Computed values

amorphous InGaZnO4 (cooled at 3 K/ps), Zn atom (neighbours O at 1.90, 1.92, 1.95 and 2.12 Å; nearest metal Zn at 2.82 Å; 2.53 Å from the defect) at interstitial H (charge +1; as a hydroxyl; nearest metals Zn at 2.4 Å, Zn at 2.5 Å, In at 2.6 Å, Ga at 2.9 Å and In at 3.0 Å) by r2SCAN (remark: such values missed their lab check; a learned potential made the glass; includes a lasting rearrangement of the glass) -> ⁶⁷Zn quadrupole coupling constant (C_Q) 26.1 MHz, electric field gradient asymmetry parameter 0.49